Computed values

r2SCAN predicts that Ta2NbIn [P4/mmm, no. 123] (using the Zr2NbIn cell parameters) (remark: doubtful) has an avg. Fermi velocity vF of 3.505 10⁵ m/s, an intraband plasma energy for polarisation parallel to the c axis of 2.425 eV and a c-axis resistivity scaling figure of merit (ρ0λ) of 34.73 10⁻¹⁶ Ω m².
SCAN+rVV10 predicts that HgBe3S2Se2 [Pmm2, no. 25] (+1.6% biaxial strain parallel to (001)) has a strain energy per atom of 3.378 meV/atom and a mean in-plane stress σ∥ (positive = tensile) of 1.862 GPa.